{"formula": "orthorhombic ScCu2Zn2Ga", "sg": "Cmmm, #65", "xc": "r²SCAN", "magnetization M [μ_B/atom]": 0.0}